MoF5 adsorbed on Mo(110) precovered with 7.1 F per nm², 1.12 nm² cell by rev-vdW-DF2 (remark: a rough estimate, and no saddle; the path's top lies elsewhere) => energy cost of forcing the molecule through the layer, with respect to the gas 0.14 eV